Compound  Case  Theory  Remark  Apparent activation energy relative to the gas-phase reactant [eV]
the reaction Ir(C2H4)2(acac)* → Ir(C2H4)2* + acac* on Ir(211) precovered with 2.2 Si per nm²  1.82 nm² cell, acac: acetylacetonate  RPBE//rev-vdW-DF2  -  -0.56
HCOOH* → HCO* + OH* on the Ru(101̄5) surface with 1.8 (EtCp) nm⁻² preadsorbed  1.69 nm² cell  r²SCAN+rVV10//rev-vdW-DF2  the same calculation in rev-vdW-DF2 missed its lab check on clean surfaces' barriers; any barrier to entering the layer is left out  -0.98
HCOOH(a) → HCO(a) + OH(a) on Mo(110) precovered with 1.7 × 10¹⁴ C₆H₆/cm²  1.75 nm² cell  r²SCAN+rVV10//rev-vdW-DF2  the same calculation in rev-vdW-DF2 missed its lab check on clean surfaces' barriers; any barrier to entering the layer is left out  -1.75